Calculated properties

compound & symmetry & case & theory & remark & result \\
\hline
dangling bond on oxygen bridging two aluminum atoms, with hydrogen introduced, near the interface of an amorphous Al2O3 film on a single layer of WSe2 & - & 1.5 Å into the amorphous Al2O3 from interface 1 & r2SCAN+rVV10 & one site in one model; shallow levels aren't counted; a lower structure may be missing & energetically favored charge state across the whole bandgap of monolayer (ML) WSe2 0.00 e \\
the reaction N2H4* → 2 NH2* on Ru(0001) precovered with 11.8 O per nm² & - & 1.02 nm² cell & optB88-vdW//rev-vdW-DF2 & the same calculation in rev-vdW-DF2 missed its lab check on clean surfaces' barriers; the layer rearranges into a higher form than its reference, and a lower one may exist; any barrier to entering the layer is left out & saddle-point energy with respect to the gaseous reactant -0.52 eV \\
Nb_W defect in a free-standing 2H-WTe2 monolayer & - & - & dielectric-dependent range-separated hybrid r2SCAN & a charge is only barely stable & thermodynamically stable charge state with the Fermi level at mid-gap -1 e; highest accessible stable charge state q 1 e; lower end of the range of stable charges -1 e \\
bare RuAl(110) surface & - & intact adsorbed SiMeCl3, coverage 1.00 per nm² & r2SCAN on r2SCAN+rVV10 geometries & at best metastable, as a reacted form is lower & surface work function in the presence of the adsorbate 4.03 eV \\
fluorinated m-HfO2(-111) with 18.3 F/nm² & - & ligand transfer F* + GeCl4 → Cl* + GeFCl3, which hands Cl to a top Hf atom (originally bonded to 5 F and 3 O), 1.31 nm² cell & r2SCAN+rVV10 & this method missed its lab check on barriers; the starting site has a lower form; the surface is metastable, as it has a lower form & intrinsic barrier from the adsorbed state 1.05 eV; energy of the transition state relative to the isolated reactants 0.57 eV; reverse barrier from the adsorbed products 0.38 eV \\
SiF3-OB(OH)2 in water & - & before any attack on the bond shown by the dash & ωB97M-V/SMD//B3LYP-D4 & - & WBI of the Si–O bond to the leaving group 0.75; IAO partial charge of the central Si 2.17 e; intrinsic atomic orbital (IAO) charge of the departing oxygen -0.89 e; E(HOMO) -12.099 eV; LUMO energy (may be a diffuse state) 0.491 eV \\
orthorhombic hafnium antimonide (HfSb) & Cmcm, orthorhombic & r2SCAN structure, axes a < b < c & LAK & - & Sharvin conductance per unit area through the (111) plane 0.285 ×10¹⁵ S/m² \\
Si0.5Ge0.5(100) passivated with OH on the Si end and H on the Ge end of every dimer, switching sides from one dimer to the next in the row & - & surface O atom (bonded to Si, and to Si of the adsorbate; 0.1 Å above the adsorbate-free surface's top heavy atom) beside the adsorbed product of the step O-H* + SiMe3(NMe2) → O-SiMe3* + HNMe2, coverage 0.82 per nm² & r2SCAN+rVV10 & one random arrangement of the alloy; the product may have lower forms & internuclear distance of the oxygen-silicon bond 1.63 Å; interatomic distance of the O-Si bond (substrate to adsorbate) 1.65 Å \\